Simulation summary

compound & symmetry & system & theory & remark & result \\
\hline
Mg4GaSn & P4/mmm & - & r2SCAN & - & N(E) within ~0.2 eV of EF 0.346 states/eV per atom \\
Co5Ga & Cmmm & - & MACE-MPA-0 (machine-learned potential) & - & bulk modulus B 177 GPa \\
WMo3 & Immm & - & PBEsol & - & average volume per atom 15 Å³/atom \\
C2 Sb1 V4 Zn1 & P-6m2, hexagonal & - & PBEsol & without LO-TO splitting & top zone-centre optical mode 697 cm-1 \\
Cu2 Nb1 & P6/mmm, hexagonal & - & PBEsol & - & average volume per atom 13 Å³/atom \\
chalcopyrite cadmium silicon arsenide & I-42d, tetragonal & - & PBEsol & - & bulk modulus B 67 GPa \\
Ag1 Ga2 Sb1 Te2 & I-4m2, tetragonal & lattice fixed to that of AgGa2AsTe2 & r2SCAN & - & min. optical phonon freq. at Γ (imag. as negative) 22.84 cm-1 \\
Ga2 Mg6 Sr1 & P4/mmm, tetragonal & - & PBEsol+D3(BJ) & - & average volume per atom 22 Å³/atom \\